First-principles data

compound  symmetry  system  theory  remark  result
ordered Hf0.5Zr0.5O2  Pc  pair made of the O self-interstitial and a Si atom occupying a Hf lattice site (O_{i}–Si_{Hf}), polar orthorhombic phase, Hf and Zr in alternate (001) planes, charge +1, spin 1/2, about C1 symmetry, nucleus: O with 1 O at 1.31 Å and 1 Si at 1.83 Å, part of the defect and with the most spin  DD-PBE0 on HSE06 geometries  this charge is never the stable one  isotropic ¹⁷O hyperfine coupling a -47.2 MHz; axial ¹⁷O hyperfine coupling b (A∥ = a + 2b) -98.9 MHz; quadrupole coupling eQVzz/h of ¹⁷O 12.7 MHz; net spin on the atom (in its Voronoi cell) 0.550 electrons
monoclinic ZrO2  P21/c  Al on Zr's site next to Si on Zr's site, charge 0, spin 1/2, about C1 symmetry, nucleus: O with 1 Si at 1.64 Å, 1 Al at 2.00 Å and 1 Zr at 2.23 Å, 4.25 Å from the atom with the most spin  DD-PBE0 on HSE06 geometries  a lower, rearranged state exists  isotropic ¹⁷O hyperfine coupling a -3.24 MHz; axial ¹⁷O hyperfine coupling b (A∥ = a + 2b) -4.18 MHz; quadrupole coupling eQVzz/h of ¹⁷O 2.91 MHz; net spin on the atom (in its Voronoi cell) 0.023 electrons
monoclinic HfO2  P21/c  pair made of a Sr atom occupying a Hf lattice site and a Sn atom occupying a Hf lattice site (Sr_{Hf}–Sn_{Hf}), charge -1, spin 1/2, about C1 symmetry, nucleus: O with 1 O at 2.12 Å and 3 Hf at 2.14 to 2.19 Å, with the most spin  HSE  this charge is never the stable one  isotropic ¹⁷O hyperfine coupling a -72.7 MHz; axial ¹⁷O hyperfine coupling b (A∥ = a + 2b) -86.0 MHz; quadrupole coupling eQVzz/h of ¹⁷O -7.95 MHz; field-gradient asymmetry η 0.18; net spin on the atom (in its Voronoi cell) 0.525 electrons; net s spin on the atom (in its PAW sphere) 0.012 electrons
hexagonal La2O3  P-3m1  pair made of a Ge atom occupying a La lattice site and a F atom occupying an O lattice site (Ge_{La}–F_{O}), charge +1, spin 1/2, on the O site with 6 La at a mean 2.73 Å, about Cs symmetry, nucleus: O with 1 Ge at 1.93 Å and 3 La at 2.50 to 2.58 Å, 1.93 Å from the atom with the most spin  r2SCAN on HSE06 geometries  this charge is never the stable one; in a test radical the isotropic part was over 25% off the all-electron value  isotropic ¹⁷O hyperfine coupling a -105 MHz; axial ¹⁷O hyperfine coupling b (A∥ = a + 2b) -19.9 MHz
bixbyite Y2O3  -  pair made of a Ge atom occupying an Y lattice site and a Ge atom occupying an Y lattice site (Ge_{Y}–Ge_{Y}), charge +1, spin 1/2, on the Y site with 6 O at a mean 2.28 Å and the Y site with 6 O at a mean 2.28 Å, about C1 symmetry, nucleus: O with 1 Ge at 1.85 Å and 3 Y at 2.36 to 2.47 Å, 1.85 Å from the atom with the most spin  HSE  this charge is never the stable one  isotropic ¹⁷O hyperfine coupling a -32.3 MHz; axial ¹⁷O hyperfine coupling b (A∥ = a + 2b) -9.93 MHz; quadrupole coupling eQVzz/h of ¹⁷O -4.97 MHz; field-gradient asymmetry η 0.15; net spin on the atom (in its Voronoi cell) 0.060 electrons; net s spin on the atom (in its PAW sphere) 0.004 electrons
tetragonal SrTiO3  I4/mcm  Os on Ti's site, charge 0, spin 1, about C1 symmetry, nucleus: O with 1 Ti at 1.93 Å, 1 Os at 2.00 Å and 4 Sr at 2.72 to 2.81 Å, 2.0 Å from the atom with the most spin  DD-PBE0 on HSE06 geometries  some of the distortion may be the host's own  isotropic ¹⁷O hyperfine coupling a -0.16 MHz; axial ¹⁷O hyperfine coupling b (A∥ = a + 2b) -3.30 MHz; quadrupole coupling eQVzz/h of ¹⁷O -3.93 MHz; net spin on the atom (in its Voronoi cell) 0.052 electrons
rutile GeO2  P42/mnm  vanadium atom occupying a Ge lattice site, charge 0, spin 1/2, about D2h symmetry, nucleus: O with 3 Ge at 1.88 to 1.91 Å, 3.34 Å from the atom with the most spin, mean of 4 alike  r2SCAN on HSE06 geometries  in a test radical the isotropic part was over 25% off the all-electron value  isotropic ¹⁷O hyperfine coupling a -0.69 MHz; axial ¹⁷O hyperfine coupling b (A∥ = a + 2b) -0.24 MHz
alpha-Al2O3  R-3c  Mg on Al's site next to N on O's site, charge +1, spin 1/2, about C1 symmetry, nucleus: O with 4 Al at 1.83 to 2.00 Å, 2.44 Å from the atom with the most spin  DD-PBE0 on HSE06 geometries  -  isotropic ¹⁷O hyperfine coupling a -7.45 MHz; axial ¹⁷O hyperfine coupling b (A∥ = a + 2b) -7.22 MHz; quadrupole coupling eQVzz/h of ¹⁷O 2.80 MHz; net spin on the atom (in its Voronoi cell) 0.038 electrons
rocksalt MgO  -  Ag atom occupying a Mg lattice site (Ag_{Mg}), charge +1, spin 1, about Oh symmetry, nucleus: O with 5 Mg at 2.11 to 2.13 Å and 1 Ag at 2.15 Å, 2.15 Å from the atom with the most spin, mean of 6 alike  r2SCAN on HSE06 geometries  in a test radical the isotropic part was over 25% off the all-electron value  isotropic ¹⁷O hyperfine coupling a -30.0 MHz; axial ¹⁷O hyperfine coupling b (A∥ = a + 2b) -16.3 MHz
beta-Ga2O3  C2/m  pair made of a Zn atom occupying a Ga lattice site and a Mg atom occupying a Ga lattice site (Zn_{Ga}–Mg_{Ga}), charge 0, spin 1, on the Ga site with 4 O at a mean 1.84 Å and the Ga site with 6 O at a mean 2.00 Å, about C1 symmetry, nucleus: O with 2 Ga at 1.90 to 2.06 Å and 1 Zn at 2.01 Å, 3.15 Å from the atom with the most spin  HSE  the ground state is unsure  isotropic ¹⁷O hyperfine coupling a -32.9 MHz; axial ¹⁷O hyperfine coupling b (A∥ = a + 2b) -56.9 MHz; quadrupole coupling eQVzz/h of ¹⁷O -10.1 MHz; field-gradient asymmetry η 0.28; net spin on the atom (in its Voronoi cell) 0.732 electrons; net s spin on the atom (in its PAW sphere) 0.013 electrons
HfSiO4  I41/amd  Si on Hf's site next to interstitial H, charge +2, spin 1/2, about C1 symmetry, nucleus: O with 1 Si at 1.64 Å and 2 Hf at 2.16 to 2.23 Å, 2.5 Å from the atom with the most spin  DD-PBE0 on HSE06 geometries  -  isotropic ¹⁷O hyperfine coupling a -21.1 MHz; axial ¹⁷O hyperfine coupling b (A∥ = a + 2b) -20.2 MHz; quadrupole coupling eQVzz/h of ¹⁷O 2.15 MHz; net spin on the atom (in its Voronoi cell) 0.115 electrons
wurtzite ZnO  P63mc  Ag on Zn's site next to a vacancy of Zn, charge -2, spin 1/2, about Cs symmetry, nucleus: O with 3 Zn at 1.89 Å, 3.33 Å from the atom with the most spin, mean of 2 alike  DD-PBE0 on HSE06 geometries  -  isotropic ¹⁷O hyperfine coupling a -4.05 MHz; axial ¹⁷O hyperfine coupling b (A∥ = a + 2b) -1.61 MHz; quadrupole coupling eQVzz/h of ¹⁷O 4.13 MHz; net spin on the atom (in its Voronoi cell) 0.009 electrons